Compound  Symmetry  Method  Unscreened Drude plasma energy [eV]  Minimum unscreened plasma energy over polarizations [eV]  Lowest plasmon energy [eV]  Solar absorptance of an opaque sample [%]  Visible light transmittance of a 10 nm film [%]  Hyperbolic bandwidth [eV]
Mg2GaAs  Cm  DFT-r2SCAN  2.22  1.29  14.12  59  33  0.07